Zn3Mn2Si4O14 (C2/c) by r2SCAN+U => electron effective mass m_n* (density of states) 3.5 mₑ, conduction-band effective DOS at 300 K 1.7e+20 cm^-3, energy separation to the next conduction band of the same spin 0.02 eV, energy separation to the opposite-spin conduction band minimum 0.96 eV, m_h 5.6 mₑ, hole DOS mass m_dh 7.2 mₑ
PdSe2 (C2/c) by r2SCAN => hole mass along the b-axis 0.41 mₑ, hole effective mass along the a axis 0.48 mₑ, hole effective mass perpendicular to the ab plane 3.4 mₑ
FeB-type HfSi by HSE06 => calculated band gap E_g 0.00 eV
Cu3Ti2 (I4/mmm) by r2SCAN => B_0 147 GPa
IrRuHf2 (P4/mmm), 99Ru Mössbauer resonance by r2SCAN => isomer shift (IS) at the Ru site relative to Ru metal -0.15 mm/s, electric quadrupole interaction parameter eQV_zz for ruthenium -0.02 mm/s, main component V_zz of the EFG tensor at Ru -0.22 ×10²¹ V/m², η_Q(Ru) 0.00
TaLi7O6 (R3) by r2SCAN => in-plane (ab) electron effective mass 2.9 mₑ, electron effective mass along the c axis 16 mₑ
BaSmFe2O5 (P4/mmm) by HSE06 (remark: 4f levels left out) => calculated band gap E_g 1.56 eV
NiCu2Tl3F9 (P-3m1) by r2SCAN+U => spin polarization at the Fermi level -100 %
Zn2Y3Ca (P4/mmm) by r2SCAN => main component V_zz of the EFG tensor at Ca -0.92 ×10²¹ V/m², η_Q(Ca) 0.00, magnitude of the Ca quadrupole coupling constant 0.911 MHz, highest NQR transition frequency for Ca 0.195 MHz, main component V_zz of the EFG tensor at Zn 0.01 ×10²¹ V/m²
MoNaP2O7 (P21/c) by r2SCAN+U => energy above the hull (EAH) 0.0 meV per atom, density 3.53 g/cc
UPd2Cs2Te4 (C2/m) by r2SCAN+rVV10 => average volume of cesium atoms by Bader partitioning 37.7 Å³, average volume of palladium atoms by Bader partitioning 21.6 Å³, average volume of uranium atoms by Bader partitioning 21.9 Å³, average volume of tellurium atoms by Bader partitioning 38.3 Å³
Ga2Mg2Ca2Sr (R-3m) by r2SCAN => enthalpy of formation -0.31 eV atom⁻¹
Ru3Co3MgP4 (P-6m2) by r2SCAN => resistivity × MFP, worst axis 21.9 ×10⁻¹⁶ Ω m²
YLa2Cs3Te6 (C2/m) by r2SCAN with spin–orbit coupling => band gap E_g including spin-orbit coupling (r2SCAN) 1.58 eV
MnRb2SiTe4 (I-42m) by r2SCAN+rVV10 => magnitude of the Mn quadrupole coupling constant 18.3 MHz, highest NQR transition frequency for Mn 5.48 MHz, main component V_zz of the EFG tensor at Si -0.145 ×10²¹ V/m², η_Q(Si) 0.00, main component V_zz of the EFG tensor at Te 46.8 ×10²¹ V/m², η_Q(Te) 0.34
Nb10Ti (C2/m) by r2SCAN => V/N 17.9 Å³/atom
C6H8O4 (P-1) by r2SCAN+rVV10 shifted to the HSE06 gap => long-wavelength refractive index 1.65, ion-clamped dielectric constant 2.71, real part of the complex refractive index at 589 nm 1.67, Δn (long-wavelength limit) 0.339, Δn at 589 nm 0.382, V_d 31
Ta2Si2O12S (Cc) by r2SCAN shifted to the HSE06 gap => direct absorption onset at α = 1 μm⁻¹ 5.68 eV, calculated absorption onset energy minus bandgap 0.10 eV, direct absorption onset at α = 10 μm⁻¹ 6.09 eV, 589 nm absorption coefficient due to k-conserving transitions 0.00 per μm, ideal solar cell efficiency for a 0.5 μm thick absorber with direct absorption only 0.0 %
La3SeS2 (Immm) by r2SCAN+rVV10 => plasma frequency ω_p 5.29 eV, v_F,rms 6.79 ×10⁵ m/s, ρ_0 × λ 12.7 ×10⁻¹⁶ Ω m², lowest plasma frequency ω_p 4.93 eV, maximum Drude plasma frequency 5.62 eV, figure of merit ρλ along the optimal transport axis 11.6 ×10⁻¹⁶ Ω m²
CuZnF6 (R-3) by r2SCAN => imaginary part of the interband dielectric function at 0.5 eV 6.0, imaginary part of the interband dielectric function at 0.75 eV 4.6, imaginary part of the interband dielectric function at 1 eV 3.1, imaginary part of the interband dielectric function at 1.25 eV 1.8, imaginary part of the interband dielectric function at 1.5 eV 2.0, imaginary part of the interband dielectric function at 2 eV 8.4
Sr2BiCmO6 (P21/c) by r2SCAN => electron mass 6° off the ab-plane normal 0.45 mₑ, b-axis electron effective mass 0.52 mₑ, electron m* at 6° relative to the a axis 0.60 mₑ
GaPdNi (P4/nmm) by r2SCAN => optical absorption per unit volume of a small spherical particle in water between 400 and 700 nm 18 μm²/μm³, optical absorption per unit volume of a small spherical particle in water between 700 and 1350 nm 7.3 μm²/μm³
Bi2AlRb3 (Ibam) by r2SCAN+rVV10 => nearest-neighbour Al–Bi distance 2.84 Å, nearest-neighbour Rb–Bi distance 3.62 Å
ScY5La6 (Immm) by r2SCAN => V/N 34.5 Å³/atom